Calculated properties

With DFT-PBEsol, we obtain for the band of the O-H stretch of OH bonded to Zn (one mode per cell) at the reacting site before the step Zn-O-H* + Hf(NMe2)4 → Zn-O-Hf(NMe2)3* + HNMe2 (earlier: ZnMe2 binds at O-H and loses Me as CH4, then H2O replaces the grafted group's Me with OH, releasing CH4) on α-cristobalite SiO2(101) with 4.9 single silanols per nm² (1.6 nm² cell) (remark: not checked against measurements; rough, from few k-points) an infrared intensity (per cell, summed over both in-plane directions) of 51 km/mol.